Relaxed structures from a DFT study of an As vacancy near the interface of pseudomorphic In0.5Ga0.5As on InP(001)

They can include metastable forms and reference structures, such as a clean host or a free molecule. Learned potentials proposed many of the starting structures, and made any amorphous part.

A periodic cell (As111Ga48In144P80, net moment 1 μB), relaxed in HSE06:
383
Lattice="11.8138 11.8138 0 -11.8138 11.8138 0 0 0 35.5036" pbc="T T T"
As 4.368 7.457 0.75
As -1.534 13.354 0.739
As -4.377 16.133 0.748
As 1.543 16.131 0.748
As -1.532 1.545 0.758
As 1.53 4.314 0.759
As -1.526 7.431 0.778
As -7.435 7.456 0.752
As -4.377 10.223 0.761
As 1.536 10.226 0.751
As 7.447 10.227 0.753
As -7.452 13.361 0.762
As 4.388 13.357 0.76
As 7.457 16.126 0.764
As -1.534 19.272 0.752
As 1.536 22.039 0.755
In -0.009 5.843 2.231
Ga -2.949 8.835 2.238
Ga 2.952 8.84 2.237
In -5.924 11.786 2.199
In 0.002 11.795 2.184
In 5.923 11.79 2.204
Ga -2.958 14.732 2.217
Ga 2.964 14.746 2.232
In -5.915 17.699 2.184
In 0.004 17.699 2.179
In 5.917 17.701 2.184
Ga -2.951 20.656 2.242
Ga 2.958 20.653 2.236
In -0.007 23.596 2.196
Ga -8.876 14.741 2.252
Ga 8.872 14.736 2.257
As -1.597 16.225 3.647
As 4.302 4.432 3.68
As -4.296 7.33 3.684
As 1.591 7.338 3.68
As -7.522 10.338 3.702
As -1.6 10.347 3.677
As 4.314 10.335 3.684
As 10.216 10.333 3.696
As -10.232 13.233 3.7
As -4.318 13.248 3.674
As 1.604 13.249 3.674
As 7.531 13.232 3.708
As 4.325 16.242 3.676
As 1.608 19.147 3.671
As -4.315 19.151 3.673
As -1.574 4.362 3.753
In -5.895 8.841 5.119
In -0.003 8.846 5.12
In 5.914 8.834 5.137
In -5.92 14.74 5.127
In 5.923 14.743 5.123
In 0.003 14.751 5.114
Ga -2.957 17.67 5.128
In 0.014 20.638 5.126
Ga -2.941 5.87 5.175
Ga 2.938 5.878 5.166
Ga -8.896 11.785 5.204
Ga -2.956 11.804 5.164
Ga 2.96 11.798 5.163
Ga 8.873 11.776 5.22
Ga 2.969 17.699 5.159
In -0.016 2.812 5.251
As -4.296 4.376 6.63
As 1.572 4.39 6.626
As -1.585 7.379 6.615
As 4.307 7.37 6.61
As -4.325 10.323 6.614
As 1.578 10.322 6.608
As 7.518 10.277 6.643
As -7.505 13.277 6.621
As -1.587 13.295 6.608
As 4.335 13.282 6.617
As -4.334 16.219 6.603
As 1.595 16.216 6.601
As -1.582 19.137 6.558
As 4.346 19.178 6.604
As -10.274 10.304 6.662
As 10.283 13.083 6.816
Ga -2.897 2.917 8.089
In -5.882 5.889 8.075
In 0.002 5.898 8.08
Ga 2.939 8.846 8.071
Ga -2.952 8.857 8.078
In -5.913 11.801 8.09
In -0.004 11.812 8.074
In 5.901 11.757 8.063
Ga -8.885 14.73 8.093
Ga -2.953 14.771 8.078
Ga 2.957 14.757 8.073
In -5.922 17.7 8.073
In 0.019 17.717 8.056
Ga -2.831 20.643 8.101
Ga 2.957 20.641 8.057
In -0.096 23.23 8.462
As 4.298 4.412 9.549
As -7.521 10.34 9.546
As -1.595 10.34 9.546
As 4.285 10.337 9.545
As -10.254 13.232 9.539
As -4.315 13.292 9.542
As 1.581 13.298 9.543
As 7.453 13.313 9.537
As -1.597 16.267 9.533
As 4.281 16.282 9.535
As -4.318 19.196 9.516
As 1.535 19.258 9.536
As -1.592 4.433 9.561
As -4.317 7.388 9.55
As 1.586 7.38 9.552
In -0.14 21.078 10.575
In 0.04 2.97 10.984
Ga -2.956 5.921 11.019
Ga 2.961 5.91 11.014
In -5.916 8.881 11.002
In -0.003 8.866 11.012
In 5.895 8.851 10.964
Ga -8.858 11.845 11.043
Ga -2.955 11.824 11.013
Ga 2.934 11.826 11.013
In -5.886 14.79 11.011
In -0.013 14.789 10.998
In 5.855 14.823 11.028
Ga -2.944 17.778 10.998
Ga 2.907 17.778 11.003
Ga 8.582 12.163 11.342
As -1.532 19.407 12.269
As -10.278 10.339 12.406
As 1.592 4.45 12.491
As -4.338 4.464 12.491
As -1.587 7.387 12.488
As 4.331 7.391 12.48
As 7.46 10.346 12.486
As -4.325 10.355 12.48
As 1.576 10.355 12.484
As -7.465 13.309 12.488
As -1.585 13.3 12.476
As 4.294 13.309 12.483
As -4.297 16.289 12.469
As 1.562 16.288 12.464
As 4.306 19.218 12.471
As -1.538 1.564 12.566
In -0.021 17.87 13.84
Ga -8.895 8.897 13.893
Ga -2.958 8.877 13.931
Ga 2.953 8.873 13.923
Ga -8.841 14.784 13.931
Ga -2.942 14.803 13.919
Ga 2.926 14.807 13.929
Ga -2.897 20.698 13.896
Ga -2.975 3.029 13.987
In -5.93 5.943 13.97
In 0.004 5.925 13.971
In 5.922 5.922 13.963
In -11.772 11.795 13.978
In -5.893 11.836 13.975
In -0.007 11.833 13.969
In 5.871 11.857 13.991
As -1.575 16.316 15.339
As 4.322 4.431 15.417
As -4.321 7.43 15.419
As 1.601 7.424 15.419
As -7.519 10.34 15.395
As -1.6 10.331 15.418
As 4.301 10.328 15.422
As 10.219 10.343 15.42
As -10.21 13.337 15.417
As -4.294 13.344 15.413
As 1.586 13.34 15.413
As 7.493 13.339 15.429
As 4.297 16.246 15.415
As -4.285 19.257 15.382
As 1.584 19.256 15.394
As -1.592 4.453 15.45
Ga -2.942 17.751 16.835
Ga 2.935 17.75 16.847
In 0.005 2.967 16.916
Ga -2.966 5.945 16.879
Ga 2.962 5.926 16.86
In -5.924 8.891 16.899
In -0.001 8.879 16.907
In 5.927 8.88 16.895
Ga -8.855 11.835 16.859
Ga -2.95 11.84 16.858
Ga 2.944 11.842 16.861
Ga 8.859 11.837 16.867
In -5.897 14.787 16.909
In -0.012 14.836 16.865
In 5.889 14.797 16.918
In 0.002 20.697 16.911
As -4.379 4.543 18.349
As 1.541 4.541 18.344
As 4.386 7.315 18.334
As 1.534 10.448 18.342
As 7.443 10.447 18.346
As -10.276 10.451 18.344
As -4.376 10.451 18.335
As -7.436 13.219 18.342
As -1.526 13.245 18.317
As 4.365 13.218 18.348
As 10.279 13.218 18.349
As -4.358 16.364 18.328
As 1.529 16.361 18.337
As -1.535 19.128 18.34
As 4.361 19.129 18.335
As -1.535 7.319 18.353
In -2.958 2.971 19.905
In 2.956 2.969 19.903
In -5.92 5.93 19.946
In 0 5.921 19.949
In 5.914 5.923 19.941
In -8.864 8.877 19.904
In -2.962 8.886 19.902
In 2.958 8.877 19.895
In 8.861 8.875 19.904
In -5.907 11.83 19.948
In -0.005 11.848 19.932
In 5.903 11.83 19.949
In -2.952 14.789 19.894
In 2.943 14.789 19.899
In -0.004 17.74 19.948
In 0 0.014 19.952
P 1.473 1.511 21.401
P -1.47 4.422 21.401
P -4.44 7.421 21.398
P 1.475 7.42 21.395
P 7.38 7.417 21.402
P -7.377 10.33 21.4
P -1.469 10.342 21.39
P 4.436 10.328 21.401
P -4.432 13.329 21.395
P 1.469 13.328 21.399
P 7.376 13.324 21.402
P -7.371 16.238 21.396
P -1.471 16.237 21.4
P 4.431 16.238 21.399
P 1.469 19.232 21.402
P -1.47 22.142 21.403
In -0.001 2.963 22.896
In -2.957 5.92 22.856
In 2.955 5.918 22.855
In -5.91 8.872 22.897
In -0.001 8.877 22.885
In 5.906 8.87 22.896
In -8.861 11.824 22.86
In -2.954 11.829 22.857
In 2.95 11.825 22.857
In 8.858 11.823 22.861
In -5.905 14.779 22.893
In -0.003 14.779 22.897
In 5.902 14.779 22.894
In -2.954 17.73 22.861
In 2.949 17.732 22.861
In -0.002 20.683 22.9
P -4.426 4.445 24.348
P 1.485 4.446 24.347
P -1.48 7.388 24.343
P -4.423 10.354 24.348
P 1.481 10.352 24.348
P -7.385 13.292 24.349
P 4.426 7.383 24.351
P -10.331 10.351 24.352
P 7.389 10.35 24.352
P -1.481 13.292 24.352
P 4.424 13.291 24.35
P 10.333 13.29 24.35
P -4.423 16.257 24.353
P 1.481 16.258 24.354
P -1.481 19.196 24.355
P 4.425 19.198 24.351
In -0.002 0.004 25.826
In -2.956 2.958 25.823
In 2.953 2.958 25.823
In -5.909 5.911 25.826
In -0.001 5.914 25.82
In 5.906 5.91 25.827
In -8.862 8.864 25.828
In -2.954 8.866 25.823
In 2.951 8.865 25.824
In 8.858 8.863 25.828
In -5.907 11.818 25.826
In -0.002 11.818 25.826
In 5.904 11.817 25.826
In -2.954 14.771 25.829
In 2.951 14.77 25.828
In -0.002 17.723 25.831
P 1.477 1.478 27.297
P -1.474 4.432 27.294
P 4.432 4.43 27.3
P -4.43 7.385 27.297
P 1.476 7.384 27.297
P 7.383 7.383 27.302
P -7.38 10.337 27.299
P -1.475 10.337 27.3
P 4.431 10.337 27.3
P 10.339 10.337 27.3
P -4.43 13.29 27.302
P 1.475 13.29 27.302
P 7.383 13.291 27.297
P -1.475 16.242 27.305
P 4.432 16.244 27.3
P 1.477 19.197 27.302
In -0.002 2.951 28.77
In -2.954 5.903 28.771
In 2.951 5.904 28.774
In -5.907 8.857 28.774
In -0.001 8.857 28.774
In 5.904 8.857 28.775
In -8.862 11.811 28.773
In -2.954 11.809 28.778
In 2.951 11.809 28.777
In 8.858 11.811 28.774
In -5.908 14.764 28.775
In -0.001 14.761 28.781
In 5.906 14.764 28.773
In -2.956 17.716 28.779
In 2.953 17.717 28.777
In -0.002 20.671 28.775
P -1.48 1.478 30.245
P 1.482 4.416 30.246
P -7.385 7.383 30.25
P -1.48 7.382 30.246
P 4.424 7.383 30.25
P 7.389 10.324 30.247
P -7.389 13.291 30.248
P 4.427 13.291 30.248
P 7.391 16.231 30.246
P -1.481 19.198 30.25
P 1.484 22.138 30.247
P -4.423 10.321 30.25
P 1.482 10.322 30.251
P -1.48 13.286 30.256
P -4.425 16.229 30.252
P 1.485 16.229 30.251
In -0.002 5.895 31.703
In -2.953 8.845 31.741
In 2.951 8.849 31.744
In -5.909 11.803 31.704
In -0.001 11.797 31.714
In 5.907 11.805 31.705
In -8.864 14.757 31.74
In -2.957 14.755 31.746
In 2.956 14.757 31.744
In 8.861 14.758 31.739
In -5.911 17.71 31.708
In -0.001 17.711 31.706
In 5.909 17.709 31.706
In -2.955 20.665 31.742
In 2.953 20.665 31.741
In -0.002 23.618 31.703
P -1.469 4.437 33.199
P 4.432 4.437 33.201
P -4.431 7.346 33.202
P 1.469 7.346 33.2
P -7.377 10.346 33.2
P -1.469 10.332 33.207
P 4.438 10.345 33.199
P 10.345 10.346 33.198
P -10.343 13.256 33.198
P -4.44 13.254 33.203
P 1.477 13.254 33.201
P 7.381 13.257 33.197
P 4.444 16.25 33.202
P -1.47 16.253 33.2
P -4.436 19.164 33.199
P 1.474 19.164 33.199
In 0.002 14.751 34.649
In -0.003 2.934 34.654
In -2.95 5.887 34.704
In 2.945 5.887 34.703
In -5.906 8.844 34.651
In -0.003 8.828 34.667
In 5.906 8.846 34.654
In -8.865 11.797 34.7
In -2.961 11.787 34.697
In 2.959 11.798 34.703
In 8.861 11.799 34.699
In -5.917 14.747 34.657
In 5.915 14.751 34.658
In -2.956 17.705 34.699
In 2.957 17.706 34.697
In 0 20.659 34.652

A periodic cell (As111Ga48In144P80, charge -1), relaxed in HSE06:
383
Lattice="11.8138 11.8138 0 -11.8138 11.8138 0 0 0 35.5036" pbc="T T T"
As -1.522 13.342 0.734
As -1.528 1.544 0.766
As 1.534 4.32 0.759
As -1.525 7.441 0.773
As -7.434 7.455 0.757
As 4.378 7.458 0.752
As -4.374 10.225 0.757
As 1.561 10.221 0.767
As 7.455 10.227 0.763
As -7.448 13.365 0.761
As 4.401 13.351 0.771
As -4.371 16.133 0.751
As 1.549 16.13 0.754
As 7.463 16.12 0.774
As -1.527 19.27 0.758
As 1.537 22.041 0.762
In -0.003 5.86 2.225
Ga -2.949 8.84 2.241
In -5.923 11.785 2.198
In 0.016 11.789 2.189
In 5.938 11.789 2.228
Ga -2.949 14.719 2.208
Ga 2.973 14.742 2.239
In -5.906 17.706 2.193
In 0.012 17.7 2.192
In 5.921 17.699 2.19
Ga 2.958 20.651 2.247
In -0.005 23.597 2.213
Ga 2.989 8.844 2.264
Ga -8.871 14.747 2.254
Ga 8.877 14.728 2.278
Ga -2.939 20.656 2.256
As -1.585 16.2 3.635
As -1.574 4.387 3.743
As 4.309 4.435 3.68
As -4.302 7.341 3.686
As 1.6 7.347 3.678
As -7.524 10.345 3.699
As -1.594 10.347 3.678
As 4.372 10.315 3.732
As 10.226 10.33 3.713
As -10.227 13.246 3.7
As -4.313 13.243 3.667
As 1.624 13.233 3.679
As 7.551 13.213 3.741
As 4.333 16.238 3.681
As -4.302 19.148 3.68
As 1.606 19.154 3.687
In -5.908 8.846 5.126
In 0.006 8.851 5.126
In -5.915 14.733 5.124
In 0.012 14.731 5.111
In 5.932 14.739 5.133
Ga -2.942 17.645 5.112
In -0.008 2.852 5.237
Ga -2.944 5.885 5.176
Ga 2.953 5.896 5.163
In 6.014 8.852 5.225
Ga -8.904 11.784 5.209
Ga -2.955 11.802 5.167
Ga 2.991 11.789 5.175
Ga 2.974 17.697 5.163
In 0.012 20.64 5.168
Ga 8.897 11.753 5.279
As -1.581 19.082 6.54
As -4.307 4.402 6.63
As 1.589 4.414 6.62
As -1.582 7.387 6.617
As 4.326 7.38 6.609
As -4.331 10.327 6.614
As 1.591 10.322 6.613
As -7.506 13.284 6.617
As -1.587 13.291 6.611
As 4.373 13.257 6.636
As -4.33 16.208 6.594
As 1.618 16.182 6.589
As 4.321 19.196 6.612
As -10.303 10.358 6.683
As 7.673 10.201 6.788
As 10.303 13.145 6.8
In 0.043 17.686 8.035
Ga -2.896 2.946 8.079
Ga 2.952 2.95 8.094
In -5.901 5.908 8.077
In 0.01 5.908 8.081
Ga 2.957 8.847 8.077
Ga -2.956 8.863 8.079
In 5.968 11.723 8.066
In -5.928 11.801 8.094
In 0.002 11.811 8.075
Ga 2.979 14.742 8.077
Ga -2.952 14.773 8.086
In -5.939 17.669 8.066
Ga 2.912 20.665 8.06
Ga -2.669 20.46 8.33
In -0.064 23.403 8.519
As -7.542 10.348 9.544
As -1.595 10.343 9.547
As 4.305 10.341 9.545
As -4.321 13.288 9.541
As 1.585 13.297 9.546
As 7.459 13.341 9.536
As -1.605 16.273 9.536
As 4.255 16.309 9.538
As -4.377 19.109 9.543
As 1.452 19.311 9.525
As 4.303 4.416 9.562
As -1.589 4.45 9.561
As -4.325 7.399 9.55
As 1.595 7.386 9.556
As -10.186 13.31 9.567
In -0.613 21.009 10.14
In 0.044 2.992 10.992
Ga -2.96 5.932 11.015
Ga 2.966 5.917 11.024
In 5.903 8.842 10.966
In -5.939 8.886 10.995
In -0.001 8.87 11.012
Ga -2.962 11.822 11.015
Ga 2.943 11.825 11.008
In -5.908 14.761 11.02
In -0.022 14.792 10.992
In 5.846 14.845 11.018
Ga -2.974 17.75 11.044
Ga 2.853 17.825 10.99
Ga -8.918 11.796 11.078
Ga 8.63 12.18 11.315
As -1.551 19.403 12.256
As 1.393 22.031 12.251
As -4.343 4.476 12.488
As 1.596 4.464 12.505
As -1.589 7.395 12.489
As 4.333 7.396 12.492
As -4.339 10.355 12.478
As 1.581 10.357 12.484
As 7.486 10.356 12.458
As -7.492 13.283 12.493
As -1.588 13.297 12.477
As 4.296 13.318 12.475
As -4.321 16.245 12.49
As 1.547 16.298 12.457
As 4.274 19.237 12.467
As -1.52 1.576 12.579
In -0.039 17.884 13.831
Ga 2.849 20.773 13.829
Ga -2.968 8.881 13.927
Ga 2.954 8.875 13.928
In -11.733 11.736 13.908
Ga -8.847 14.772 13.934
Ga -2.949 14.786 13.933
Ga 2.919 14.818 13.914
Ga -2.901 20.684 13.885
Ga -2.973 3.035 13.977
In 0.003 5.934 13.975
In -5.95 5.958 13.95
In -5.907 11.834 13.98
In -0.008 11.832 13.964
In 5.886 11.856 13.963
In -5.897 17.727 13.968
As -1.581 16.314 15.339
As 4.312 4.425 15.423
As -1.598 4.461 15.45
As -4.334 7.433 15.412
As 1.599 7.43 15.427
As -7.544 10.334 15.38
As -1.604 10.332 15.416
As 4.309 10.338 15.413
As 10.218 10.349 15.396
As -10.228 13.315 15.396
As -4.301 13.332 15.424
As 1.584 13.346 15.406
As 7.493 13.343 15.419
As 4.29 16.253 15.406
As -4.296 19.256 15.384
As 1.581 19.269 15.373
Ga -8.864 11.835 16.846
Ga 2.946 11.848 16.849
Ga 8.862 11.832 16.848
Ga -2.949 17.75 16.831
Ga 2.921 17.762 16.828
In -0.001 2.955 16.896
Ga -2.976 5.949 16.871
Ga 2.955 5.922 16.861
In -5.945 8.894 16.884
In -0.007 8.883 16.908
In 5.919 8.88 16.891
Ga -2.956 11.834 16.863
In -5.904 14.784 16.91
In -0.018 14.837 16.86
In 5.884 14.799 16.901
In -0.009 20.697 16.888
As -4.387 4.543 18.344
As 1.529 4.532 18.337
As 4.378 7.316 18.335
As -10.286 10.448 18.334
As -4.388 10.444 18.333
As 7.441 10.449 18.338
As 1.534 10.454 18.337
As -7.447 13.216 18.341
As -1.53 13.244 18.318
As 4.363 13.223 18.343
As 10.271 13.217 18.343
As -4.364 16.362 18.329
As 1.525 16.365 18.33
As -1.54 19.129 18.335
As 4.352 19.128 18.329
As -1.543 7.32 18.352
In -0.004 0.013 19.942
In -2.964 2.971 19.896
In 2.95 2.967 19.898
In -5.928 5.93 19.938
In -0.007 5.917 19.94
In 5.909 5.923 19.938
In -8.873 8.879 19.894
In -2.97 8.885 19.899
In 2.952 8.878 19.891
In 8.857 8.876 19.896
In -5.914 11.829 19.943
In -0.006 11.848 19.929
In 5.901 11.83 19.94
In -2.956 14.788 19.891
In 2.938 14.793 19.891
In -0.01 17.741 19.94
P 1.467 1.51 21.399
P -1.477 4.421 21.398
P -4.447 7.418 21.397
P 1.468 7.418 21.391
P 7.376 7.418 21.4
P -7.384 10.328 21.398
P -1.474 10.341 21.388
P 4.433 10.33 21.397
P -4.437 13.327 21.394
P 1.467 13.33 21.397
P 7.372 13.325 21.399
P -7.377 16.238 21.394
P -1.474 16.238 21.399
P 4.426 16.239 21.397
P 1.464 19.232 21.399
P -1.475 22.143 21.4
In -0.006 2.963 22.892
In -2.962 5.919 22.852
In 2.95 5.918 22.851
In -5.915 8.872 22.893
In -0.006 8.876 22.881
In 5.902 8.871 22.892
In -8.865 11.824 22.857
In -2.958 11.829 22.854
In 2.948 11.827 22.853
In 8.855 11.824 22.855
In -5.909 14.778 22.89
In -0.006 14.78 22.893
In 5.898 14.78 22.89
In -2.957 17.731 22.858
In 2.944 17.733 22.857
In -0.006 20.684 22.895
P -4.429 4.445 24.348
P 1.481 4.445 24.346
P -1.484 7.387 24.342
P 4.423 7.383 24.349
P -4.426 10.353 24.348
P 1.478 10.352 24.346
P -7.389 13.291 24.349
P 4.422 13.291 24.349
P 10.329 13.29 24.349
P -10.334 10.351 24.352
P 7.386 10.351 24.351
P -1.484 13.292 24.351
P -4.426 16.257 24.352
P 1.478 16.258 24.353
P -1.484 19.196 24.353
P 4.421 19.198 24.351
In -0.004 0.004 25.825
In -2.958 2.958 25.822
In 2.951 2.958 25.822
In -5.911 5.911 25.825
In -0.004 5.914 25.819
In 5.903 5.911 25.825
In -8.864 8.864 25.827
In -2.956 8.866 25.822
In 2.949 8.865 25.822
In 8.856 8.864 25.826
In -5.909 11.818 25.826
In -0.003 11.818 25.825
In 5.902 11.818 25.824
In -2.956 14.771 25.828
In 2.949 14.771 25.826
In -0.004 17.724 25.829
P 1.476 1.478 27.298
P -1.475 4.431 27.294
P 4.431 4.43 27.3
P -4.431 7.385 27.297
P 1.475 7.384 27.297
P 7.382 7.383 27.301
P -7.381 10.337 27.301
P -1.475 10.337 27.3
P 4.43 10.337 27.299
P 10.338 10.337 27.3
P -4.431 13.289 27.303
P 1.475 13.29 27.301
P 7.382 13.291 27.298
P -1.475 16.242 27.305
P 4.431 16.244 27.3
P 1.476 19.197 27.303
In -0.002 2.952 28.772
In -2.954 5.903 28.772
In 2.951 5.905 28.775
In -5.906 8.857 28.777
In -0.001 8.857 28.775
In 5.905 8.858 28.775
In -8.862 11.812 28.775
In -2.953 11.809 28.78
In 2.952 11.81 28.777
In 8.859 11.812 28.775
In -5.909 14.765 28.777
In -0.001 14.762 28.781
In 5.906 14.764 28.774
In -2.956 17.717 28.779
In 2.953 17.717 28.779
In -0.002 20.672 28.776
P -1.48 1.478 30.247
P 1.482 4.417 30.248
P -1.479 7.381 30.247
P 4.426 7.384 30.25
P 7.391 10.323 30.248
P 4.429 13.29 30.248
P 7.392 16.23 30.247
P 1.484 22.138 30.249
P -7.385 7.383 30.252
P -4.421 10.32 30.254
P 1.485 10.322 30.25
P -7.388 13.291 30.25
P -1.478 13.287 30.257
P -4.424 16.229 30.253
P 1.487 16.228 30.253
P -1.48 19.198 30.251
In 0 5.896 31.709
In -2.949 8.844 31.747
In 2.956 8.851 31.747
In -5.908 11.803 31.708
In 0.004 11.799 31.716
In 5.91 11.805 31.709
In -8.863 14.758 31.745
In -2.953 14.756 31.749
In 2.96 14.756 31.748
In 8.862 14.758 31.744
In -5.908 17.712 31.711
In 0.002 17.711 31.709
In 5.911 17.708 31.71
In -2.952 20.666 31.746
In 2.954 20.665 31.745
In -0.001 23.619 31.707
P -1.467 4.437 33.202
P 4.435 4.439 33.202
P -4.429 7.343 33.206
P 1.474 7.348 33.201
P -7.377 10.346 33.203
P -1.46 10.33 33.207
P 4.444 10.345 33.201
P 10.347 10.346 33.202
P -10.343 13.257 33.201
P -4.436 13.254 33.203
P 1.484 13.252 33.205
P 7.385 13.256 33.201
P 4.448 16.247 33.206
P -1.466 16.252 33.202
P -4.431 19.164 33.202
P 1.476 19.163 33.202
In -0.002 2.935 34.663
In -2.949 5.885 34.713
In 2.951 5.892 34.707
In -5.906 8.842 34.655
In 0.012 8.835 34.676
In 5.916 8.85 34.662
In -8.864 11.798 34.707
In -2.955 11.784 34.694
In 2.968 11.798 34.712
In 8.864 11.799 34.708
In 5.92 14.749 34.667
In -5.912 14.751 34.66
In 0.009 14.752 34.654
In -2.95 17.706 34.706
In 2.96 17.704 34.703
In 0.004 20.66 34.66
